InGa3P3Bi (R3m) by DFT-r2SCAN (remark: without LO-TO splitting) -> highest zone-center phonon 361 cm-1
B19 MoPt, biaxially strained by -2.4% in the (010) plane by DFT-HSE06 (remark: without LO-TO splitting) -> highest zone-center phonon 255 cm-1
TiWPtAl3 (Amm2), -1% uniaxial strain along [010] by DFT-PBEsol (remark: without LO-TO splitting) -> highest zone-center phonon 375 cm-1
TiV2Ga3 (Cmmm), uniaxial [010] strain of +1.2% by DFT-PBEsol (remark: without LO-TO splitting) -> highest zone-center phonon 316 cm-1